Calculations on a Hᵢ center in monoclinic gallium sesquioxide (in the lowest-energy configuration along its migration path) with HSE06 (remark: not checked against measurements) yield a lowest eigenvalue of the elastic dipole tensor in charge state +1, with the Fermi level at the VBM (positive for lattice expansion) of 2.6 eV, a middle eigenvalue of the elastic dipole tensor, charge state +1, EF at the valence band maximum (positive for lattice expansion) of 2.6 eV and a highest principal component of the elastic dipole tensor, P_max (charge state +1, Fermi level at the valence band maximum, positive for expansion of the host) of 4.5 eV.

Calculations on the Re_Ti–v_Ti pair in hexagonal close-packed titanium (in the lowest-energy configuration along its migration path) with PBEsol (remark: a rival form or path lies close; this method missed its lab check) yield a lowest eigenvalue of the elastic dipole tensor (positive for lattice expansion) of -16.7 eV, a second-largest principal component of the elastic dipole tensor (positive if the defect expands the lattice) of -11.6 eV and a largest eigenvalue of the defect force-dipole tensor (positive when the defect expands the lattice) of 2.5 eV.

With HSE06, we obtain for a W_Ga center in indium gallium zinc oxide (P2/m, #10) (cation-ordered structure, lowest-energy configuration for each charge state) (remark: the supercell may bias an open shell's anisotropy; not checked against measurements) a lowest eigenvalue of the elastic dipole tensor in charge state +2, with the Fermi level at the VBM (positive for lattice expansion) of 6.4 eV, a middle eigenvalue of the elastic dipole tensor, charge state +2, EF at the valence band maximum (positive for lattice expansion) of 7.9 eV and a highest principal component of the elastic dipole tensor, P_max (charge state +2, Fermi level at the valence band maximum, positive for expansion of the host) of 16.9 eV.

With r²SCAN, we obtain for a C_Si center in quartz (silicon(IV) oxide) (P3₂21, #154) (most favourable atomic arrangement for each defect charge) (remark: the supercell may bias an open shell's anisotropy; not checked against measurements) a lowest eigenvalue of the elastic dipole tensor in charge state +1, with the Fermi level at the VBM (positive for lattice expansion) of -6.6 eV, a middle eigenvalue of the elastic dipole tensor, charge state +1, EF at the valence band maximum (positive for lattice expansion) of -5.3 eV and a highest principal component of the elastic dipole tensor, P_max (charge state +1, Fermi level at the valence band maximum, positive for expansion of the host) of 2.6 eV.

With DD-r²SCAN, we obtain for the Al_Si–Oᵢ pair in beta-trisilicon tetranitride (P6₃/m, #176) (most favourable atomic arrangement for each defect charge) (remark: not checked against measurements) a lowest eigenvalue of the elastic dipole tensor in charge state -1, with the Fermi level at the VBM (positive for lattice expansion) of 5.4 eV, a middle eigenvalue of the elastic dipole tensor, charge state -1, EF at the valence band maximum (positive for lattice expansion) of 12.8 eV and a highest principal component of the elastic dipole tensor, P_max (charge state -1, Fermi level at the valence band maximum, positive for expansion of the host) of 15.0 eV.

With DD-r²SCAN, we obtain for the P_C–P_Si pair in 4H-carborundum (most favourable atomic arrangement for each defect charge) (remark: not checked against measurements) a P_min (q = 0), lowest principal value of the elastic dipole tensor Pij (P > 0 for expansion) of 13.6 eV, an intermediate eigenvalue of the elastic dipole tensor in charge state 0 (positive for lattice expansion) of 14.8 eV and a maximum eigenvalue of the elastic dipole tensor Pij for q = 0 (positive = expansive) of 20.0 eV.

With PBEsol, we obtain for an Inᵢ center in monoclinic zirconium(IV) oxide (P2₁/c, #14) (in the lowest-energy configuration along its migration path) (remark: a rival form or path lies close; not checked against measurements) a lowest eigenvalue of the elastic dipole tensor in charge state +3, with the Fermi level at the VBM (positive for lattice expansion) of 4.1 eV, a middle eigenvalue of the elastic dipole tensor, charge state +3, EF at the valence band maximum (positive for lattice expansion) of 17.1 eV and a highest principal component of the elastic dipole tensor, P_max (charge state +3, Fermi level at the valence band maximum, positive for expansion of the host) of 26.3 eV.

Calculations on a N_O center in theta-aluminum(III) oxide (most favourable atomic arrangement for each defect charge) with HSE06 (remark: not checked against measurements) yield a lowest eigenvalue of the elastic dipole tensor in charge state +1, with the Fermi level at the VBM (positive for lattice expansion) of -8.6 eV, a middle eigenvalue of the elastic dipole tensor, charge state +1, EF at the valence band maximum (positive for lattice expansion) of 6.5 eV and a highest principal component of the elastic dipole tensor, P_max (charge state +1, Fermi level at the valence band maximum, positive for expansion of the host) of 12.0 eV.